DFT results

Formula & Symmetry & Method & Remark & Result \\
\hline
ZrSe & No. 189 & LDA & doubtful: it includes the strain energy of another functional's geometry & formation energy from the elements -1.11 eV atom⁻¹ \\
Ni3PdTe8 & No. 12 & PBEsol+DMFT & - & largest paramagnetic-state d-shell local moment at long times 0.081 μB; largest instantaneous d-shell magnetic moment 1.004 μB; quasiparticle mass enhancement 1/Z 1.122 \\
Al4SnC2Se & No. 187 & optB86b-vdW & - & V/N 14.2 Å^3/atom \\
Na3Ca3Sb2Bi & No. 189 & PET-OMat-S (machine-learned potential) & - & B_0 31 GPa \\
SnPt3Se8 & No. 12 & r2SCAN+D3(BJ) & - & lattice constant a 11.23 Å; b 7.492 Å; c lattice constant 6.474 Å; volumetric mass density 8.146 g/cm^3; avg. NN distance r_NN 2.531 Å; β (conventional cell) 90.23 degrees \\
HfSb & No. 194 & OFR2 & - & formation energy from the elements -0.51 eV atom⁻¹ \\
AlIn5Sb6 & No. 157 & PBEsol & - & formation energy from the elements -0.07 eV atom⁻¹ \\
TiRu2Ni & No. 123 & PBEsol & - & Debye temperature from elastic constants 481.2 K \\